At the rev-vdW-DF2 level, Ta(CH3)2(NH)Cl adsorbed on N-terminated ε-TaN(10-11) (remark: some starts fell apart, so it may be short-lived) shows a carbon–hydrogen bond length in the adsorbate of 1.14 Å, a tantalum–chlorine bond length in the adsorbate of 2.38 Å and a tantalum–nitrogen bond length in the adsorbate of 2.08 Å. According to rev-vdW-DF2, SiH3CH3 adsorbed on a silicon-terminated Mo3Si(110) slab precovered with 17.7 fluorine atoms per nm² (supercell area of 1.35 nm²) (remark: the surface itself rearranges) has a carbon–hydrogen bond length in the adsorbate of 1.10 Å, a carbon–silicon bond length in the adsorbate of 1.88 Å and a longest Si-H bond length in the adsorbate of 1.50 Å.